Computed values

[r²SCAN] orthorhombic ZrCrGe (space group Pnma): density of electronic states at εF = 0.60 per eV per atom
[r2SCAN+rVV10] rhombohedral In₁₂SnBi₇ (space group R-3): density of electronic states at εF = 0.41 per eV per atom
[r²SCAN] Hf2ZnAl5 (space group Pbam): density of electronic states at εF = 0.28 per eV per atom
[r²SCAN] Pt8Cu2Ga (space group C2/m): density of electronic states at εF = 0.68 per eV per atom